Computed values

formula & space group & case & theory & remark & result & experiment \\
\hline
GaIn$_4$BAs$_6$ & Cm, no. 8 & - & DFT-PBEsol & - & arithmetic mean of the Voigt and Reuss shear moduli 28.65 GPa; VRH Young's modulus 74.43 GPa; largest normal-mode wavenumber at the simulation cell's Brillouin-zone center 574.8 1/cm; Poisson's ratio ν$_H$ in the Hill approximation 0.299; Vickers hardness (empirical model) 4.326 GPa; longitudinal wave speed c$_L$ in a polycrystal 4.223 km s⁻¹ & - \\
Pd4ZnCuAl2 & Cmmm & - & N12 & - & DOS within ~0.2 eV of E$_F$ 0.373 states/eV per atom & - \\
Lu$_3$InGaN$_5$ & Imm2, no. 44 & - & DFT-PBEsol & - & enthalpy of formation -1.10 eV atom⁻¹ & - \\
ScPt$_2$Cu & I4/mmm, no. 139 & - & hybrid DFT (HSE06) & - & DOS within ~0.2 eV of E$_F$ 0.267 states/eV per atom; mean magnitude of the group velocity on the Fermi surface 7.831 10⁵ m/s & - \\
PbSnSSe & R3m, no. 160 & +1.6% uniaxial strain along [1-100] & CHGNet 0.3.0 (machine-learned potential) & - & lowest ω$_{opt}$(Γ) (< 0 if imaginary) 13.68 1/cm & - \\
Ca$_4$Si$_2$Se$_7$S & Pm, no. 6 & +0.8% biaxial strain in the (100) plane & DFT (r2SCAN) & - & mean atomic volume 25.9 Å^3/atom & - \\
ScPt$_2$In & P6$_3$/mmc, no. 194 & - & PET-OMat-S (machine-learned potential) & - & mean atomic volume 19.2 Å^3/atom & - \\
BeHg$_6$Se$_5$Te$_2$ & R3m, no. 160 & - & DFT-PBEsol & - & enthalpy of formation -0.21 eV atom⁻¹ & - \\
Cs$_2$ZnCl$_2$Br$_2$ & I4/mmm, no. 139 & on the lattice of Cs2CdCl2Br2 & DFT-PBEsol & - & theoretical E$_g$^dir 3.096 eV & - \\
SnGe$_5$Si$_2$ & Amm2, no. 38 & - & DFT-PBEsol & without LO-TO splitting & highest optical phonon frequency at Γ 371 1/cm & - \\
Mg3PtGa3Ge2 & P-62m & - & DFT-PBEsol & - & theoretical E$_{gap}$ 0.00 eV & - \\
AuInTe$_4$ & C2/m, no. 12 & +1.5% biaxial strain in the (001) plane & hybrid DFT (HSE06) & - & mean atomic volume 31.4 Å^3/atom & - \\
Sn$_3$GeO$_8$ & R$\bar{3}$, no. 148 & - & DFT-PBEsol & - & largest normal-mode wavenumber at the simulation cell's Brillouin-zone center 663.8 1/cm; formation energy referenced to the Pa$\bar{3}$ phases of SnO$_2$ and GeO$_2$ 3.677 meV atom⁻¹ & - \\
Sr2LuBiO6 & C2/m & - & DFT-PBEsol & doubtful & effective mass of electrons 0.47 m0 & - \\
RbAgF$_6$ & R$\bar{3}$m, no. 166 & at 1.5 GPa & DFT (r2SCAN) & - & mean atomic volume 15.2 Å^3/atom & - \\
NbW$_3$ & P4/mmm, no. 123 & - & DFT-PBEsol & - & DOS within ~0.2 eV of E$_F$ 0.386 states/eV per atom; mean magnitude of the group velocity on the Fermi surface 7.967 10⁵ m/s; arithmetic mean of the Voigt and Reuss shear moduli 129.0 GPa; VRH Young's modulus 336.5 GPa; second-order elastic constant C$_{11}$ 453.4 GPa; second-order elastic constant C$_{12}$ 222.5 GPa & - \\
carborundum (SiC) & P4$_2$/mnm, no. 136 & -3% uniaxial strain along [100] & evGW@r2SCAN & - & theoretical E$_{gap}$ 3.19 eV & unstrained SiC (4H, P63mc): band gap 3.23 eV (300 K) \\
LaYPd2Ga2 & P-3m1 & - & MACE-MPA-0 (machine-learned potential) & - & second-order elastic constant C$_{44}$ 21.83 GPa; Poisson's ratio ν$_H$ in the Hill approximation 0.353; longitudinal wave speed c$_L$ in a polycrystal 3.713 km s⁻¹; polycrystalline transverse sound velocity 1.768 km s⁻¹; Debye temperature from elastic constants 212.6 K & - \\
Lu$_2$SiS & R$\bar{3}$m, no. 166 & - & DFT (r2SCAN) & - & DOS within ~0.2 eV of E$_F$ 0.225 states/eV per atom; mean magnitude of the group velocity on the Fermi surface 5.257 10⁵ m/s & - \\
CsRbNaAlH$_6$ & F$\bar{4}$3m, no. 216 & -0.5% biaxial strain in the (001) plane & PET-MAD-S 1.6 (machine-learned potential) & - & strain-induced change in total energy 0.090 meV atom⁻¹; average in-plane stress (tensile positive) -0.206 GPa & - \\
ZrPtSe$_2$Te$_2$ & P3m1, no. 156 & +0.75% uniaxial strain along [11-20] & HSE06+D3(BJ) & - & theoretical E$_{gap}$ 0.00 eV & - \\
SrMgCo$_2$Si$_2$ & P$\bar{3}$m1, no. 164 & - & DFT-PBEsol & - & compression modulus 87 GPa & - \\
RbKZnO$_2$ & I4mm, no. 107 & - & G0W0+BSE & - & binding energy of the lowest Q = 0 exciton 1.431 eV; RI at 589 nm (incl. excitons) 1.715 & - \\
Cu$_2$HgSiSSe$_3$ & Cm, no. 8 & - & HSE03 & - & mean atomic volume 22.0 Å^3/atom & - \\